Computed values

CuHgAl4 [P4/mmm]
functional: DFT-PBEsol
remark: doubtful: the cell and its end members may not have kept one structure
enthalpy of mixing ΔH_mix from the Fm-3m end members HgAl2 and CuAl2: -3.43 meV atom⁻¹